Computed values

According to LDA, trigonal W4S3Se5 [P3m1] (+1.2% biaxial strain in the (0001) plane) has a calculated Eg (direct) of 0.564 eV.
According to r²SCAN, hexagonal ZnS (+1.2% uniaxial strain along [11-20]) has an average lateral strain of -0.360 %.